crystal	system	theory	remark	Ge–Se distance (attacked atom to leaving atom) [Å]	d(Ge–F) between the attacked atom and the F from the molecule [Å]	distance between the F of the molecule and the transferred H [Å]	distance of the transferred hydrogen atom from the leaving selenium atom [Å]
amorphous GeSe2	reaction Ge-Se + HF → Ge-F + H-Se of one molecule with one Ge-Se bond, at one 2.41 Å bond picked as typical, with the attacked Ge bonded to 4 Se, and the leaving Se to 2 Ge at an angle of 103° to the bond, at the transition state	r²SCAN+rVV10	a learned potential made the glass; a higher saddle may lie on the way	2.89	1.89	2.72	1.48